First-principles data

Calculations on NiRuCuAl (F4̄3m) with MACE-MPA-0 (machine-learned potential) yield a GH of 47.13 GPa, a Hill Young's modulus EH of 129.6 GPa, a c11 of 188.0 GPa, a c12 of 163.9 GPa, a c44 of 106.3 GPa and a ν (Hill average) of 0.374.
Calculations on Cd₂HgZnS₄ (P3m1) with SevenNet-0 (machine-learned potential) yield a GH of 15.93 GPa, a Hill Young's modulus EH of 43.50 GPa, a c11 of 75.02 GPa, a c12 of 45.93 GPa, a c13 of 37.81 GPa and a c33 of 90.64 GPa.
Calculations on Ir₂RuCuAl₈ (Cmmm) with WC (remark: doubtful: it includes the strain energy of another functional's geometry) yield an enthalpy of formation of -0.4 eV per atom.
With GGA-PBEsol, we obtain for YScInN₃ (Imm2) a CBM effective mass of 0.38 m0.
Calculations on MoReS₄ (Pm) with r²SCAN+D3(BJ) yield a lattice constant a of 5.523 Å, a unit-cell parameter b of 3.149 Å, a c-axis length of 6.382 Å, a density of 6.410 g/cm3, a nearest-neighbor distance averaged over all atoms of 2.381 Å and a lattice angle β of the conventional cell of 106.7 deg.
Calculations on Sr₂RuSnO₆ (P4/mmm) with GGA-PBEsol (remark: doubtful) yield a mean density of states in a window of roughly ±0.2 eV centred on EF of 0.397 states/eV per atom, a spin polarization around the Fermi energy of 9.85 % and a largest atomic spin magnetic moment of 0.805 μB.
Calculations on CoNiSi₂ (Pmn2₁) (-1% biaxial strain in the (001) plane) with GGA-PBE yield a mean density of states in a window of roughly ±0.2 eV centred on EF of 0.337 states/eV per atom.
With PBE+D3(BJ), we obtain for CdHgPBr (Pmm2) (+1% uniaxial strain along [010]) a calculated band gap Eg of 0.9 eV.